Calculated properties

defect complex V_O + 2 F near the heterointerface of an amorphous Al2O3 film on amorphous InGaZnO4, at a depth of 0.2 Å in amorphous InGaZnO4 from interface 1 | DFT (r2SCAN) (remark: one site in one model; a metastable level in HSE06; the same calculation in HSE06 missed its lab check) | (+1/0) charge transition level above the VBM of amorphous InGaZnO4: 0.12 eV
near-interface oxygen vacancy in a-SiO2/a-InGaZnO4, at a depth of 1.6 Å in amorphous SiO2 from interface 1 | hybrid DFT (HSE06) (remark: one site in one model; one charge is only metastable; this method missed its lab check) | (+2/0) charge transition level above the VBM of amorphous InGaZnO4: 3.17 eV